1. hcp Ru (20-21)[1-210] symmetric tilt grain boundary containing H, one solute atom per 0.72 nm²: RPBE (remark: only its sign in r2SCAN was checked against measurements) Rice-Wang strengthening energy per solute atom (positive = strengthening, negative = embrittling), solute in its most stable site on either fracture surface -0.70 eV
2. Ag at the coincidence interface of Cu(111) with C-terminated 3C-SiC(-1-1-1), one solute atom per 0.72 nm², matched at 13:9 surface cells, rotated by 13.9°, SiC strained by -1.4% and -1.4%: PBEsol (remark: the same calculation in r2SCAN missed its lab check; an idealized interface, with no sites tried inside the SiC) Rice-Wang embrittlement energy per solute atom, signed negative for embrittlers and positive for cohesion enhancers, solute ending up on the Cu fracture surface -0.50 eV
3. B at the coincidence interface of Rh(111) with Ti-terminated TiN(111), one solute atom per 1.00 nm², matched at 16:13 surface cells, rotated by 13.9°, TiN strained by -0.4% and -0.4%: RPBE (remark: the same calculation in r2SCAN missed its lab check; an idealized interface, with no sites tried inside the TiN; the conductor would break within itself first) Rice-Wang embrittlement energy per solute atom, signed negative for embrittlers and positive for cohesion enhancers, solute ending up on the Rh fracture surface 0.04 eV
4. Cu solute atom at a CSL interface of Mo(110) and Ru(0001), one solute atom per 1.05 nm², matched at 15:16 surface cells, rotated by 24.7°, Ru strained by 3% and 0.9%: PBEsol (remark: the same calculation in r2SCAN missed its lab check; an idealized interface, with no sites tried inside the Ru) Rice-Wang embrittlement energy per solute atom, signed negative for embrittlers and positive for cohesion enhancers, solute ending up on the Ru fracture surface 0.07 eV
5. interstitial C at the coincidence interface of NiAl(110) with O-terminated α-quartz SiO2(0001), one solute atom per 1.74 nm², matched at 15:8 surface cells, rotated by 30°, SiO2 strained by 2.9% and 0.8%: RPBE (remark: the same calculation in r2SCAN missed its lab check; an idealized interface, with no sites tried inside the SiO2; the partner has distorted; the conductor would break within itself first; the fracture surfaces are metastable; the bare oxygen-rich face may have a lower form) Rice-Wang strengthening energy per solute atom (positive = strengthening, negative = embrittling), solute remaining on the NiAl surface -0.30 eV
6. Si-site As at the symmetric tilt grain boundary with (112) boundary plane and [1-10] tilt axis in C11b MoSi2, one solute atom per 0.82 nm²: PBEsol (remark: not checked against measurements) Rice-Wang strengthening energy per solute atom (positive = strengthening, negative = embrittling), solute in its most stable site on either fracture surface -1.06 eV
7. W-doped Ir Σ5 (210)[001] symmetric tilt grain boundary (fcc), one solute atom per 0.83 nm²: RPBE (remark: only its sign in r2SCAN was checked against measurements; the fracture surfaces are metastable) Rice-Wang strengthening energy per solute atom (positive = strengthening, negative = embrittling), solute in its most stable site on either fracture surface -0.12 eV
8. O-doped Σ17(410)[001] symmetric tilt grain boundary in fcc Cu, one solute atom per 0.79 nm²: r²SCAN (remark: only its sign was checked against measurements) Rice-Wang strengthening energy per solute atom (positive = strengthening, negative = embrittling), solute in its most stable site on either fracture surface -0.91 eV, change in work of separation per area, solute in the most favourable surface site on either side of the fracture -0.18 J/m2
9. Mn on an interfacial Ti site (coherent interface, C54 TiSi2(001) / O-terminated α-quartz SiO2(0001)), one solute atom per 0.59 nm², matched at 1:1 surface cells, rotated by 0.1°, SiO2 strained by -2.9% and -3.4%, with a the shortest axis and c the longest: r²SCAN (remark: this method missed its lab check; an idealized interface, with no sites tried inside the SiO2; the fracture surfaces are metastable; the host has moments that may be an artifact; the conductor would break within itself first; the bare oxygen-rich face may have a lower form) Rice-Wang strengthening energy per solute atom (positive = strengthening, negative = embrittling), solute remaining on the TiSi2 surface -1.12 eV, change in work of separation per unit area, solute on the TiSi2 fracture surface -0.30 J/m2
10. interstitial H at the coincidence interface of B20 CoSi(001) with Ru(0001), one solute atom per 0.96 nm², matched at 5:15 surface cells, rotated by 11.6°, Ru strained by 2.5% and -1.4%: RPBE (remark: the same calculation in r2SCAN missed its lab check; an idealized interface, with no sites tried inside the Ru; the interface was relaxed in a higher electronic state; the host has moments that may be an artifact; the conductor would break within itself first) Rice-Wang strengthening energy per solute atom (positive = strengthening, negative = embrittling), solute remaining on the CoSi surface -0.36 eV
11. RhAl (CsCl prototype), Σ3 (111)[1-10] symmetric tilt grain boundary, Cl on Al site, one solute atom per 0.61 nm²: r²SCAN (remark: not checked against measurements; the fracture surfaces are metastable) Rice-Wang strengthening energy per solute atom (positive = strengthening, negative = embrittling), solute in its most stable site on either fracture surface -3.60 eV, change in work of separation per area, solute in the most favourable surface site on either side of the fracture -0.94 J/m2, surface binding energy of the solute with respect to a substitutional site in bulk RhAl, most stable site on either fracture surface, negative for binding -5.30 eV
12. S substituted for Cu at the (211) twin boundary of θ-phase CuAl2, one solute atom per 0.74 nm²: RPBE (remark: not checked against measurements) Rice-Wang strengthening energy per solute atom (positive = strengthening, negative = embrittling), solute in its most stable site on either fracture surface -2.32 eV
13. C_Si at the Σ11 (113)[1-10] symmetric tilt grain boundary in CaF2-type NiSi2, one solute atom per 0.72 nm²: RPBE (remark: not checked against measurements) Rice-Wang strengthening energy per solute atom (positive = strengthening, negative = embrittling), solute in its most stable site on either fracture surface 0.61 eV
14. phosphorus at the coincidence interface joining the (111) face of copper to the tantalum-terminated (0001) face of trigonal Ta2N, one solute atom per 0.72 nm², matched at 13:9 surface cells, rotated by 13.9°, Ta2N strained by -1.2% and -1.2%: RPBE (remark: the same calculation in r2SCAN missed its lab check; an idealized interface, with no sites tried inside the Ta2N; the conductor would break within itself first) Rice-Wang embrittlement energy per solute atom, signed negative for embrittlers and positive for cohesion enhancers, solute ending up on the Cu fracture surface 0.10 eV
15. Mn at the bcc-Mo Σ17 (530)[001] symmetric tilt grain boundary, one solute atom per 0.87 nm²: RPBE (remark: only its sign in r2SCAN was checked against measurements) Rice-Wang strengthening energy per solute atom (positive = strengthening, negative = embrittling), solute in its most stable site on either fracture surface -0.45 eV
16. Ag at the Ta-terminated Cu(111)/B1-TaN(111) coincidence interface, one solute atom per 0.72 nm², matched at 13:9 surface cells, rotated by 13.9°, TaN strained by -2.3% and -2.3%: RPBE (remark: the same calculation in r2SCAN missed its lab check; an idealized interface, with no sites tried inside the TaN; the partner has distorted; the conductor would break within itself first) Rice-Wang embrittlement energy per solute atom, signed negative for embrittlers and positive for cohesion enhancers, solute ending up on the Cu fracture surface -0.31 eV
17. Ta at the coincidence interface of Ru(0001) with Si-terminated 3C-SiC(111), one solute atom per 0.76 nm², matched at 4:3 surface cells, rotated by 30°, SiC strained by 1.4% and 1.4%: r²SCAN (remark: this method missed its lab check; an idealized interface, with no sites tried inside the SiC; a lower, rearranged form on a fracture surface isn't counted; includes a transfer of charge that parted faces wouldn't have) Rice-Wang strengthening energy per solute atom (positive = strengthening, negative = embrittling), solute remaining on the SiC surface 3.04 eV, change in work of separation per unit area, solute on the SiC fracture surface 0.64 J/m2
18. Cl substituting for Si at the (101) twin boundary in C54 TiSi2, one solute atom per 0.80 nm², with a the shortest axis and c the longest: RPBE (remark: not checked against measurements) Rice-Wang strengthening energy per solute atom (positive = strengthening, negative = embrittling), solute in its most stable site on either fracture surface -3.70 eV
19. interstitial H at the coincidence interface of Al3Sc(111) with two sheets of graphene, one solute atom per 0.87 nm², matched at 3:16 surface cells, rotated by 30°, graphene strained by 1.8% and 1.8%: rev-vdW-DF2 (remark: the same calculation in r2SCAN missed its lab check; an idealized interface, with no sites tried inside the graphene) change in work of separation per solute atom (Rice-Wang model, solute left on the graphene surface, negative for embrittlement) 1.87 eV
20. boron at the coincidence-lattice interface of iridium (111) with the titanium-terminated (111) face of TiN, one solute atom per 1.02 nm², matched at 16:13 surface cells, rotated by 13.9°, TiN strained by 0.8% and 0.8%: r²SCAN (remark: this method missed its lab check; an idealized interface, with no sites tried inside the TiN; the conductor would break within itself first) Rice-Wang strengthening energy per solute atom (positive = strengthening, negative = embrittling), solute remaining on the TiN surface 0.73 eV, change in work of separation per unit area, solute on the TiN fracture surface 0.11 J/m2
21. interstitial B at the coincidence interface of Si-terminated CoSi2(111) with Ti(0001), one solute atom per 0.86 nm², matched at 7:12 surface cells, rotated by 10.9°, Ti strained by -2.2% and -2.2%: RPBE (remark: the same calculation in r2SCAN missed its lab check; an idealized interface, with no sites tried inside the Ti; the partner has distorted; the fracture surfaces are metastable; the interface was relaxed in a higher electronic state; the conductor would break within itself first) Rice-Wang strengthening energy per solute atom (positive = strengthening, negative = embrittling), solute remaining on the CoSi2 surface 1.48 eV
22. Cl at the coincidence interface of Rh(111) with two sheets of graphene, one solute atom per 0.81 nm², matched at 13:16 surface cells, rotated by 13.9°, graphene strained by -1.6% and -1.6%: rev-vdW-DF2 (remark: the same calculation in r2SCAN missed its lab check; an idealized interface, with no sites tried inside the graphene) change in work of separation per solute atom (Rice-Wang model, solute left on the graphene surface, negative for embrittlement) 0.59 eV
23. interstitial N at the coincidence interface of Al-terminated θ-CuAl2(001) with two sheets of graphene, one solute atom per 1.08 nm², matched at 3:20 surface cells, rotated by 15°, graphene strained by 3.5% and -0.4%: rev-vdW-DF2 (remark: the same calculation in r2SCAN missed its lab check; an idealized interface, with no sites tried inside the graphene) change in work of separation per solute atom (Rice-Wang model, solute left on the graphene surface, negative for embrittlement) 5.11 eV
24. B substituting for Si at the coincidence interface of Si-terminated CoSi2(111) with Si-terminated 3C-SiC(111), one solute atom per 1.10 nm², matched at 9:13 surface cells, rotated by 13.9°, SiC strained by 1.5% and 1.5%: PBEsol (remark: the same calculation in r2SCAN missed its lab check; an idealized interface, with no sites tried inside the SiC; includes a transfer of charge that parted faces wouldn't have) Rice-Wang strengthening energy per solute atom (positive = strengthening, negative = embrittling), solute remaining on the SiC surface 0.49 eV
25. S substituting for Mo at the coincidence interface of tetragonal MoSi2(110) with Ti-terminated TiN(111), one solute atom per 0.71 nm², matched at 4:9 surface cells, rotated by 0.1°, TiN strained by 0.9% and 0.6%: r²SCAN (remark: this method missed its lab check; an idealized interface, with no sites tried inside the TiN; the conductor would break within itself first) Rice-Wang strengthening energy per solute atom (positive = strengthening, negative = embrittling), solute remaining on the MoSi2 surface -2.35 eV, change in work of separation per unit area, solute on the MoSi2 fracture surface -0.53 J/m2
26. Co at the Ru(0001)/TiN(111) coincidence interface with N-terminated TiN, one solute atom per 1.01 nm², matched at 16:13 surface cells, rotated by 13.9°, TiN strained by 0.3% and 0.3%: RPBE (remark: the same calculation in r2SCAN missed its lab check; an idealized interface, with no sites tried inside the TiN) Rice-Wang strengthening energy per solute atom (positive = strengthening, negative = embrittling), solute remaining on the TiN surface -0.30 eV
27. B at the coincidence interface of Mo(110) with bcc Ta(110), one solute atom per 0.63 nm², matched at 9:8 surface cells, rotated by 19.5°, Ta strained by 1.1% and 1.1%: PBEsol (remark: the same calculation in r2SCAN missed its lab check; an idealized interface, with no sites tried inside the Ta; an atom of the conductor has entered the other material) Rice-Wang embrittlement energy per solute atom, signed negative for embrittlers and positive for cohesion enhancers, solute ending up on the Mo fracture surface -0.75 eV
28. IrAl (CsCl prototype), Σ3 (111)[1-10] symmetric tilt grain boundary, W on Al site, one solute atom per 0.62 nm²: RPBE (remark: not checked against measurements; the fracture surfaces are metastable) Rice-Wang ΔW_sep per solute, no solute migration to a better surface site after cleavage (< 0 embrittling) 1.54 eV
29. indium at the coincidence-lattice interface of copper (111) with the nitrogen-terminated (111) face of TiN, one solute atom per 0.66 nm², matched at 4:3 surface cells, rotated by 30°, TiN strained by -2.4% and -2.4%: RPBE (remark: the same calculation in r2SCAN missed its lab check; an idealized interface, with no sites tried inside the TiN) Rice-Wang strengthening energy per solute atom (positive = strengthening, negative = embrittling), solute remaining on the TiN surface -1.60 eV
30. S substituting for Ti at the coincidence interface of C54 TiSi2(001) with two sheets of graphene, one solute atom per 0.59 nm², matched at 1:4 surface cells, rotated by 0.1°, graphene strained by -2.8% and -3.4%, with a the shortest axis and c the longest: RPBE+D4 (remark: the same calculation in r2SCAN missed its lab check; an idealized interface, with no sites tried inside the graphene) Rice-Wang strengthening energy per solute atom (positive = strengthening, negative = embrittling), solute remaining on the TiSi2 surface -0.58 eV
31. B substituting for Si at the coincidence interface of tetragonal WSi2(110) with Ti-terminated TiN(111), one solute atom per 0.71 nm², matched at 4:9 surface cells, rotated by 0.2°, TiN strained by 1.2% and 0.4%: PBEsol (remark: the same calculation in r2SCAN missed its lab check; an idealized interface, with no sites tried inside the TiN; the conductor would break within itself first) Rice-Wang strengthening energy per solute atom (positive = strengthening, negative = embrittling), solute remaining on the TiN surface 1.61 eV
32. RuAl(110)/TiN(111) CSL heterointerface (N-terminated TiN) with interstitial C, one solute atom per 1.64 nm², matched at 13:21 surface cells, rotated by 11.3°, TiN strained by 1.7% and -1.2%: PBEsol (remark: the same calculation in r2SCAN missed its lab check; an idealized interface, with no sites tried inside the TiN) Rice-Wang strengthening energy per solute atom (positive = strengthening, negative = embrittling), solute remaining on the RuAl surface -0.68 eV